compound, space group, system, method, remark, result
wurtzite AlN with Si on 6.25% of the cation sites and compensating vacancies on 2.08% of the cation sites, -, "stress-free, one quasi-random Al44Si3N48 cell", r2SCAN+rVV10, -, density 3.265 g/cm³; effective polar phonon frequency (perpendicular to c) 670 cm-1; effective polar phonon frequency (along c) 616 cm-1
gas-phase dissociation TiPhCl3 → TiPhCl2 + Cl, -, -, B2GP-PLYP-D3(BJ)//ωB97X-D3(BJ), not checked against measurements, bond dissociation energy at 0 K 4.32 eV
HfO2, "Pca21, No. 29", "complex formed by an oxygen interstitial and a silicon substitutional on hafnium, lowest-energy configuration for each charge state", r2SCAN, not checked against measurements, "lowest principal value of the elastic dipole (positive if it expands the crystal) (charge -2, Fermi level at the valence band top) -0.7 eV; middle principal value of the elastic dipole (positive if it expands the crystal) (charge -2, Fermi level at the valence band top) 7.8 eV; highest principal value of the elastic dipole (positive if it expands the crystal) (charge -2, Fermi level at the valence band top) 28.0 eV"
4H-SiC, -, "palladium substitutional on silicon, 4H polytype, hexagonal Si site, charge state -1, 3 unpaired electrons, free-carrier scattering neglected, defect concentration 1×10²⁰ cm⁻³, T = 300 K, RTA", PBEsol (partly with r2SCAN force constants) + T-matrix and Boltzmann transport, "the same calculation in r2SCAN missed its lab check on dopants that give free carriers; the defect's scattering is probably a little low; leaves out scattering by the defect's spin or reorientation; from a small supercell, whose images affect the defect strongly", phonon frequency (below which 50% of the heat is carried) 2.6 THz; phonon mean free path (below which 50% of the heat is carried) 600 nm
bare W(110), -, "ordered monolayer of the alcohol C18H38O (R-OH → RO* + ½ H2, R = octadecyl), 4.04 molecules per nm², 2 per cell", rev-vdW-DF2, this kind of calculation missed its lab check, "monolayer thickness (from the uncoated surface's top atom to the molecules', not counting H) 17.9 Å"
corundum (Al2O3), -, "aluminum-site vacancy, charge -1, spin 1, about C1 symmetry, nucleus: O with 3 Al at 1.87 to 1.94 Å, with the most spin, mean of 2 alike", HSE06, -, isotropic ¹⁷O hyperfine coupling a -26.1 MHz; axial ¹⁷O hyperfine coupling b (A∥ = a + 2b) -61.3 MHz; quadrupole coupling eQVzz/h of ¹⁷O -13.1 MHz; field-gradient asymmetry η 0.22; net spin on the atom (in its Voronoi cell) 0.789 electrons; net s spin on the atom (in its PAW sphere) 0.012 electrons
Mg in place of Zn paired with a vacancy of O at the 180° domain wall on (21-30) in wurtzite ZnO, -, "an IDB* with a kink every 2½ cells, whose step moves those kinks, charge 0, defect at (0.333, 0.667, 0) and (0.333, 0.667, -0.5) of the non-polar parent's cell, one defect per 89 Å² of wall", r2SCAN on r2SCAN+rVV10 geometries, not checked against measurements, barrier for the wall to step through the defect (easier direction) 0.135 eV; barrier for the wall to step through the defect (harder direction) 0.380 eV; highest overall climb for the wall to pass the defect (easier direction) 0.587 eV; highest overall climb for the wall to pass the defect (harder direction) 1.045 eV; barrier for the same area of wall without the defect 0.486 eV
Ni2Si, Pnma, "(001) top surface, current along [010], single crystal with fully diffuse surfaces", r2SCAN + a Boltzmann size-effect model, not checked against measurements; its bulk resistivity comes from a calculation that missed its lab check, thin-film resistivity at 295 K (5 nm thick) 25.0 μΩ cm; thin-film resistivity at 295 K (10 nm thick) 20.9 μΩ cm; thin-film resistivity at 295 K (20 nm thick) 18.7 μΩ cm
surface decomposition of AlH(CH3)Br* to AlH(CH3)* + Br* on the Al termination of Al3Ti(110), -, -, optB88-vdW//rev-vdW-DF2, this method puts whole depositions too far uphill, reaction energy (each species adsorbed separately) 0.16 eV
aqueous-phase scission of the silicon–oxygen bond in Si(OH)3-OSiH3 (a molecular model for SiO2) by the H2PO4⁻ ion, -, "3 additional explicit water molecules, 1 M etchant, associative mechanism", ωB97M-V/SMD//B3LYP-D4, this method missed its lab check, electronic energy of the product complex relative to the separated reactants -51.8 kJ/mol
clean anatase TiO2 (101) slab, -, "etch step Cl2(g) → Cl (on 1 O) + Cl (on 1 Ti) (Cl2 breaking its Cl-Cl bond), 1.16 nm² surface cell", r2SCAN+rVV10, not checked against measurements, adsorption energy before reaction (negative if bound) -0.45 eV; reaction energy (from the separated reactants to the product) -0.13 eV
metathesis reaction MoOCl4 + Al(C2H5)3 → MoO(C2H5)Cl3 + Al(C2H5)2Cl in the gas phase, -, -, CCSD(T)//ωB97X-D3(BJ), not checked against measurements, reaction enthalpy at 298 K -113.0 kJ/mol
asymmetric Σ3 [1-10] tilt boundary joining the (22-1) and (001) planes of two body-centred cubic molybdenum grains, -, -, RPBE, the same calculation in r2SCAN missed its lab check, grain boundary energy 1.243 J/m²
single Rh atom on freestanding pristine monolayer InSe, -, most stable binding configuration, r2SCAN+rVV10, -, distance from the sheet's mid-plane 0.00 Å; Bader charge of Rh -0.56 e; Hirshfeld moment of Rh 0.50 μB; net spin moment 1 μB; shortest Rh-In distance 2.73 Å; shortest Rh-Se distance 2.78 Å
second transition state in the aqueous cleavage of the Si-Cl bond of SiH(SiH3)2-Cl (a cluster model of silicon after a halogen's etch) by water (helped by HF), -, "3 further explicit waters, etchant at 1 mol/L, associative path; at this point: Si-Cl breaks and 3 H transfers", ωB97M-V/SMD//B3LYP-D4, -, Si-Cl Wiberg bond order (bond to the leaving group) 0.23; intrinsic atomic orbital charge on the central Si 0.57 e; intrinsic atomic orbital charge on the leaving Cl -0.68 e
HN(CH3)2 adsorbed on Si-terminated NbSi2(10-12), -, -, r2SCAN+rVV10//rev-vdW-DF2, the same calculation in rev-vdW-DF2 missed its lab check on binding energies, harmonic free energy of adsorption at 10 Pa (200 °C) 0.02 eV; harmonic free energy of adsorption at 10 Pa (300 °C) 0.27 eV; harmonic free energy of adsorption at 10 Pa (400 °C) 0.52 eV
amorphous Ta2O5 with 4.7×10¹⁴ OH/cm², -, "reaction [C4H9S]* + Ru(tmm)(CO)3 → [C4H9S]Ru(tmm)(CO)2* + CO (Ru(tmm)(CO)3 = tricarbonyl(trimethylenemethane)ruthenium) at a full inhibitor layer of butanethiol (bound by BuSH + OH* → C4H9S* + H2O; 3.1 per nm²), 1.27 nm² supercell, gas pressure 10 Pa", transition-state theory on r2SCAN+rVV10, not checked against measurements; an unconfirmed saddle; one patch of a glass that a learned potential made; the slab has a lower form; with estimated vibrations, log10 of the prefactor of the reaction from the adsorbed state in s⁻¹ (250 °C) 12.6; log10 of the rate constant of the reaction from the adsorbed state in s⁻¹ (250 °C) -5.7
rutile TiO2 with 2 Ga for Ti and 1 O vacancy in 8 formula units, -, "lowest arrangement found, (001) film at 0% biaxial strain, space group Cm, the ideal rutile cell's axes a ≤ b", LDA, the same calculation in PBEsol on the r2SCAN+rVV10 structure missed its lab check, optical permittivity along a 6.14; optical permittivity along b 6.14; optical permittivity along c 7.02
the third transition state in the aqueous cleavage of the Si-O bond of Si(OSiH3)F2-OSiH3 (a cluster model of SiO2) by water (helped by acetic acid), -, "3 further explicit waters, etchant at 1 mol/L, associative path; at this point: H transfer", ωB97M-V/SMD//B3LYP-D4, -, Si-O Wiberg bond order (bond to the leaving group) 0.45; intrinsic atomic orbital charge on the central Si 1.96 e; intrinsic atomic orbital charge on the leaving O -0.92 e
"the aqueous cleavage of the Si-C bond of Si(OH)3-C≡CH (a cluster model of a low-k film, as made or after a plasma) by HF2⁻", -, "3 further explicit waters, etchant at 1 mol/L, associative path", LC-ωPBE-D3(BJ)/SMD//B3LYP-D4, "this method missed its lab check; B3LYP-D4 and ωB97M-V disagree, so the saddle may be misplaced", "Gibbs energy barrier at 25 °C (largest rise from the reactants or any minimum reached first) 70.3 kJ/mol; log10 of the Eyring rate per bond in s⁻¹ (25 °C, 1 mol/L of etchant) 0.5"
CO2 on (010)-oriented ScSi with a mixed Sc/Si terminating layer (crystal axes chosen so that c < a < b), -, -, detailed balance with unit sticking on rev-vdW-DF2, this method missed its lab check on binding energies; the program warned about an electronic state, log10 of the desorption rate constant in s⁻¹ (200 °C) -7.9; log10 of the desorption rate constant in s⁻¹ (300 °C) -3.7; log10 of the desorption rate constant in s⁻¹ (400 °C) -0.7
gaseous GeCl2I2, -, name: dichlorodiiodogermane, ωB97M-V//ωB97X-D3(BJ), -, I 5p share of the orbital emptied by vertical ionization 99 %; root-mean-square radius of the orbital emptied by vertical ionization 2.5 Å
"substrate-free ZrO2 film 4 cation layers thick, cut parallel to the (111) plane of the non-polar Pbcn crystal", -, "Miller indices referred to a 5.0 × 5.6 × 5.2 Å cell, clean surface", r2SCAN+rVV10, not checked against measurements, energy of the crystal that it was cut from relative to the bulk monoclinic (P21/c) phase 142.5 meV per cation
hexagonal Ti5Si3, -, -, r2SCAN + Boltzmann transport, this method missed its lab check, phonon-limited resistivity at 295 K (along a) 60.8 μΩ cm; phonon-limited resistivity at 295 K (along c) 30.2 μΩ cm; phonon-limited resistivity at 295 K (averaged over directions) 45.5 μΩ cm
AlN(0001) with 3/4 ML NH2 and 1/4 ML NH3 on the top-layer Al atoms, -, "reaction N-H* + Mo(NMe2)4 → N-Mo(NMe2)3* + HNMe2 (Mo(NMe2)4 = tetrakis(dimethylamido)molybdenum), 1.00 nm² supercell, gas pressure 10 Pa", transition-state theory on rev-vdW-DF2//r2SCAN+rVV10, this method missed its lab check on sticking probabilities; a lower path may exist; crowded by its periodic images; its electronic state is in doubt; the polar slab has an unscreened field, Arrhenius activation energy of the reaction from the adsorbed state (250 °C) 1.71 eV; log10 of the rate constant of the reaction from the adsorbed state in s⁻¹ (250 °C) -7.5; log10 of the reaction probability per collision (250 °C) -20.4
monoclinic Ga2O3, -, "arsenic substitutional on oxygen, 3-coordinate O site, mean O–Ga bond length 1.91 Å, spin-only moments 0 μB (charge +1) and 1 μB (charge 0), charge +1 in a higher-lying local minimum", HSE06, a lower electronic state was found; one charge is never the lowest (negative U); from an extrapolated curve; such values missed their lab check, "relaxation energy (charge 0, from the geometry of charge +1) 2.03 eV"
amorphous indium gallium zinc oxide with an atomic ratio of In:Ga:Zn = 10:1:1, -, "O atom (bonded to 2 In and 1 Ga; 3.80 Å from the defect) at an O vacancy holding two H (charge +2; as one H on metal and a hydroxyl; the missing O was bonded to 4 In; nearest metals In at 2.1 Å, In at 2.2 Å, In at 2.3 Å, In at 2.3 Å and In at 3.4 Å)", r2SCAN, "not checked against measurements; a learned potential made the glass; without the cell's charged background, about 0.2 eV higher per unit of positive charge; with the core hole its sign may differ", initial-state O 1s binding-energy shift (relative to its element's mean in the defect-free film) -0.31 eV; initial-state O 1s binding-energy shift (relative to the same atom without the defect) 0.18 eV
amorphous MoO3 with 4.1 OH per nm² (a model of molybdenum's native oxide), -, "MoO2Cl2 adsorbed on a full inhibitor layer of butanethiol (bound by BuSH + OH* → C4H9S* + H2O; 4.1 per nm²), 1.46 nm² cell", rev-vdW-DF2//r2SCAN+rVV10, not checked against measurements; one patch of a glass that a learned potential made, molecular adsorption energy (negative if bound) -0.51 eV
amorphous indium gallium zinc oxide with an atomic ratio of In:Ga:Zn = 1:2:1, -, "Ga atom (bonded to 5 O; 4.00 Å from the defect) at an O vacancy holding one H (charge -1; as H on metal; the missing O was bonded to 3 Ga; nearest metals Ga at 1.4 Å, Zn at 2.0 Å, Ga at 2.3 Å, Zn at 3.0 Å and Ga at 3.2 Å)", LAK on r2SCAN geometries, "such values missed their lab check; a learned potential made the glass; metals trap two of the electrons, and in HSE06 such forms are almost never as stable as charge +1", quadrupole coupling C_Q of ⁷¹Ga -27.0 MHz
single adsorbed ruthenium atom on (111)-oriented copper strained 3% in biaxial tension, -, -, PBEsol, not checked against measurements, hopping diffusion barrier in the easiest direction 0.016 eV
gas-phase reaction SiCl3OCH(CH2N(CH3)2)(CH3) → CH3N(CH3)CH2CHCH2 + SiCl3OH, -, -, transition-state theory on CCSD(T)//PBE0-D3(BJ) with Lindemann falloff, the same calculation in ωB97M-V missed its lab check on main-group rates, "log10 of the rate constant in s⁻¹ (300 °C, in 100 Pa of N2) -8.4"
"Si28B6P4O75 glass (a borophosphosilicate with Si, B and P in the atomic proportions 14:3:2)", -, "reaction P=O + H2O → P(OH)-OH of one molecule with one P=O bond, at one 1.45 Å bond picked as typical, with the attacked P bonded to O at 1.45, O at 1.57, O at 1.57 and O at 1.58 Å, and the double bond's O to P at 1.45 Å, the 2nd of 2 such", r2SCAN on r2SCAN+rVV10 geometries, not checked against measurements; the glass is a bond-switching model, energy of the molecule beside the bond before it reacts (relative to the free gas and the empty glass) -0.62 eV